Within DFT-r2SCAN, single-layer NbOCl$_2$ with the NbOI$_2$-type structure (+4% uniaxial strain, halogen-bridged axis, chain axis fixed, relaxed from polar start) (remark: not checked against measurements) is found to have a valence band maximum relative to the vacuum above of -6.146 eV and a conduction band minimum relative to the vacuum above of -5.174 eV.
Within rev-vdW-DF2 with spin-orbit coupling, a bilayer of WSSe (S-W-Se from the bottom) on WSSe (Se-W-S from the bottom) in AbA BcB stacking (under a vertical pressure of 4 GPa, sites lettered from the bottom, anions in capitals) (remark: not checked against measurements) is found to have a valence band maximum relative to the vacuum above (at Γ) of -4.526 eV, a share of the valence band maximum on layer 1 from the bottom of 46 %, a share of the valence band maximum on layer 2 from the bottom of 54 %, a conduction band minimum relative to the vacuum above (at 0.55 of the way from Γ to K) of -3.834 eV, a share of the conduction band minimum on layer 1 from the bottom of 71 % and a share of the conduction band minimum on layer 2 from the bottom of 29 %.
a bilayer of GaSe-type GaInS2 (S-In-Ga-S from the bottom) on GaSe in AbbA CaaC stacking (sites lettered from the bottom, anions in capitals, strained to a common lattice) was studied in HSE06 on r²SCAN+rVV10 geometries (remark: not checked against measurements), where its valence band maximum relative to the vacuum above (at 0.17 of the way from Γ to K) equals -5.852 eV, its share of the valence band maximum on layer 1 from the bottom equals 84 %, its share of the valence band maximum on layer 2 from the bottom equals 16 %, its conduction band minimum relative to the vacuum above (at Γ) equals -3.886 eV, its share of the conduction band minimum on layer 1 from the bottom equals 5 % and its share of the conduction band minimum on layer 2 from the bottom equals 95 %.
Within rev-vdW-DF2, a bilayer of boron phosphide on MoSSe (S-Mo-Se from the bottom) in AbA Cb stacking (stacking order: bottom → top, anions: uppercase, in-plane lattices: strained to match) (remark: not checked against measurements) is found to have a valence band maximum relative to the vacuum above of -5.141 eV and a conduction band minimum relative to the vacuum above of -4.441 eV.